Computed values

With BEEF-vdW, we obtain for orthorhombic Ta3B4 (space group Immm) a formation energy from the elements of -0.78 eV atom⁻¹.
Calculations on orthorhombic Ag2SiSe2S (space group Cmc2_1) with vdW-DF2 yield a formation energy from the elements of -0.32 eV atom⁻¹.